DFT results

Crystal  Space group  Case  Theory  Remark  Result
hexagonal NbSe$_{2}$  P6$_{3}$/mmc  sulfur incorporated on the selenium sublattice (site 2 of 2), 1 of 32 replaced  HSE06+D3(BJ)  doubtful: the cells may differ in a second way, such as a distortion that only some of them made, so their differences needn't come from the stated change  electronic DOS in a window of about ±0.4 eV centered on the Fermi energy 0.428 states/eV per atom
orthorhombic La$_{2}$YPt$_{4}$Ga$_{3}$  C222  lead incorporated on the gallium sublattice (8-fold site), 1 of 9 replaced  BEEF-vdW  -  electronic DOS in a window of about ±0.4 eV centered on the Fermi energy 0.652 states/eV per atom
monoclinic Ba$_{4}$PdSeI$_{2}$  P2/m  -  r2SCAN+SOC  -  electronic DOS in a window of about ±0.4 eV centered on the Fermi energy 0.685 states/eV per atom
tetragonal Mg$_{2}$ZnGa$_{9}$  P4/mmm  cadmium incorporated on the gallium sublattice (site 3 of 4), 1 of 18 replaced  HSE06  -  electronic DOS in a window of about ±0.4 eV centered on the Fermi energy 0.304 states/eV per atom
monoclinic TaSn$_{3}$S$_{8}$  P2/m  chlorine incorporated on the sulfur sublattice (site 1 of 4), 1 of 16 replaced  HSE06+D3(BJ)  -  electronic DOS in a window of about ±0.4 eV centered on the Fermi energy 0.231 states/eV per atom
1T-CrTe$_{2}$  -  neutral chromium monovacancy, 27-atom supercell  r2SCAN  -  electronic DOS in a window of about ±0.4 eV centered on the Fermi energy 0.518 states/eV per atom; spin polarization ratio near the Fermi energy 17.10 %; total magnetization of the cell 18.97 μB; maximum site-projected spin moment 3.069 μB
monoclinic Ba$_{2}$AlTe$_{4}$  P2$_{1}$/m  neutral barium monovacancy (9-fold site), 28-atom supercell  r2SCAN+D3(BJ)  doubtful  electronic DOS in a window of about ±0.4 eV centered on the Fermi energy 0.037 states/eV per atom
W7Mo  P-4m2  Mn substituting for W (site 3 of 3), 14.3% Mn  rev-vdW-DF2  -  electronic DOS in a window of about ±0.4 eV centered on the Fermi energy 0.661 states/eV per atom; spin polarization ratio near the Fermi energy 11.40 %; total magnetization of the cell 0.909 μB; maximum site-projected spin moment 1.009 μB
orthorhombic Fe$_{2}$Pt$_{5}$Ge  Pbam  bismuth incorporated on the germanium sublattice, 1 of 4 replaced  HSE12s  -  electronic DOS in a window of about ±0.4 eV centered on the Fermi energy 0.207 states/eV per atom; total magnetization of the cell 0.000 μB; maximum site-projected spin moment 3.656 μB
cubic Zr$_{6}$BiSb  Pm$\bar{3}$  silver incorporated on the bismuth sublattice, 1 of 4 replaced  PBEsol  -  electronic DOS in a window of about ±0.4 eV centered on the Fermi energy 1.263 states/eV per atom
MgZr2Ir3  P4/mmm  Ni substituting for Ir (next to 6 Ir, 4 Mg and 4 Zr), 1 in 12  PBEsol  -  electronic DOS in a window of about ±0.4 eV centered on the Fermi energy 0.555 states/eV per atom
hexagonal Ba$_{2}$NiAuAs$_{2}$  P$\bar{6}$m2  neutral arsenic monovacancy (next to 3 Ni), 24-atom supercell  r2SCAN  -  electronic DOS in a window of about ±0.4 eV centered on the Fermi energy 0.416 states/eV per atom; spin polarization ratio near the Fermi energy -22.45 %; total magnetization of the cell 0.661 μB; maximum site-projected spin moment 0.270 μB
orthorhombic TaSn$_{2}$  Fddd  -  r2SCAN  -  electronic DOS in a window of about ±0.4 eV centered on the Fermi energy 0.471 states/eV per atom
orthorhombic ZrNb$_{2}$P  Cmcm  neutral zirconium antisite on the niobium site, 24-atom supercell  PBEsol  -  electronic DOS in a window of about ±0.4 eV centered on the Fermi energy 0.605 states/eV per atom
cubic U$_{4}$Re$_{7}$Si$_{6}$  Im$\bar{3}$m  -  PBEsol+SOC  -  electronic DOS in a window of about ±0.4 eV centered on the Fermi energy 0.905 states/eV per atom
Bi2IrMg6  P31m, No. 157  Mn_Ir, site fraction 1/6  r2SCAN  -  electronic DOS in a window of about ±0.4 eV centered on the Fermi energy 0.301 states/eV per atom; spin polarization ratio near the Fermi energy -5.28 %; maximum site-projected spin moment 4.033 μB
tetragonal FeRh$_{2}$Co  I$\bar{4}$m2  neutral rhodium monovacancy (site 2 of 2), 32-atom supercell  r2SCAN  -  electronic DOS in a window of about ±0.4 eV centered on the Fermi energy 0.866 states/eV per atom; spin polarization ratio near the Fermi energy -31.81 %; total magnetization of the cell 54.25 μB; maximum site-projected spin moment 3.300 μB
tetragonal CrAu$_{3}$  I4/mmm  neutral chromium self-interstitial, 32-atom supercell  PBEsol  -  electronic DOS in a window of about ±0.4 eV centered on the Fermi energy 0.397 states/eV per atom; spin polarization ratio near the Fermi energy 3.00 %; total magnetization of the cell 3.841 μB; maximum site-projected spin moment 3.733 μB
Sr2MgIr3Sb4  C222  Ru substituting for Ir (4-fold site), 1 in 9  PBEsol  -  electronic DOS in a window of about ±0.4 eV centered on the Fermi energy 0.545 states/eV per atom
tetragonal NiAgAl$_{3}$  I4mm  -  r2SCAN  -  electronic DOS in a window of about ±0.4 eV centered on the Fermi energy 0.399 states/eV per atom
trigonal Y$_{9}$In$_{3}$O$_{2}$  P$\bar{3}$m1  -  PBEsol  -  electronic DOS in a window of about ±0.4 eV centered on the Fermi energy 0.769 states/eV per atom
trigonal Ga$_{7}$AlN$_{6}$P$_{2}$  P3m1  neutral aluminum self-interstitial, 48-atom supercell  HISS  -  electronic DOS in a window of about ±0.4 eV centered on the Fermi energy 0.058 states/eV per atom
LaAuAl3Ga3  P4mm  -  HSE06  -  electronic DOS in a window of about ±0.4 eV centered on the Fermi energy 0.198 states/eV per atom
cubic Ti$_{6}$PdIn  Pm$\bar{3}$  neutral indium monovacancy, 32-atom supercell  PBEsol  -  electronic DOS in a window of about ±0.4 eV centered on the Fermi energy 1.380 states/eV per atom
Mn2CuGe  P4/mmm  -  r2SCAN+rVV10  -  electronic DOS in a window of about ±0.4 eV centered on the Fermi energy 0.619 states/eV per atom; spin polarization ratio near the Fermi energy -33.47 %; maximum site-projected spin moment 3.228 μB
monoclinic RhMn$_{2}$NiSe$_{8}$  C2/m  -  r2SCAN  not the ground state  electronic DOS in a window of about ±0.4 eV centered on the Fermi energy 0.361 states/eV per atom; spin polarization ratio near the Fermi energy 17.12 %; maximum site-projected spin moment 3.321 μB
tetragonal MgPd$_{14}$In  P4/mmm  neutral palladium monovacancy (site 3 of 5), 32-atom supercell  HISS  -  electronic DOS in a window of about ±0.4 eV centered on the Fermi energy 0.687 states/eV per atom
YRu6As4  P-6m2  neutral Ru vacancy (12-fold site), 33-atom cell  r2SCAN  -  electronic DOS in a window of about ±0.4 eV centered on the Fermi energy 0.548 states/eV per atom
orthorhombic Zr$_{6}$Sc$_{2}$Si  Immm  -  PBEsol  -  electronic DOS in a window of about ±0.4 eV centered on the Fermi energy 1.179 states/eV per atom; energy relative to the composition-weighted average of Sc$_{8}$Si and Zr$_{8}$Si in their I4/mmm forms -0.989 meV atom⁻¹
tetragonal La$_{2}$Zn$_{7}$Ga  P$\bar{4}$m2  neutral zinc monovacancy (site 2 of 5), 30-atom supercell  PBEsol  -  electronic DOS in a window of about ±0.4 eV centered on the Fermi energy 0.604 states/eV per atom
hexagonal Y$_{5}$Ge$_{3}$  P6$_{3}$/mcm  -  vdW-DF2  -  electronic DOS in a window of about ±0.4 eV centered on the Fermi energy 0.620 states/eV per atom
ScTaCr4  F-43m  neutral Cr vacancy, 24-atom cell  r2SCAN  -  electronic DOS in a window of about ±0.4 eV centered on the Fermi energy 0.880 states/eV per atom